atomic H adsorbed on Al/Cu-terminated η2-CuAl(001) (axes b < c < a) was studied in rev-vdW-DF2, where its shortest bond from adsorbate H to surface Al equals 1.60 Å.